First-principles data

At the r2SCAN level, the V(La)^× defect (next to 3 P and 3 Te) in La8NP3Te4 in R-3m (32-atom cell) shows a density of states N(E) averaged over approximately E_F ± 0.4 eV of 0.348 states/eV per atom.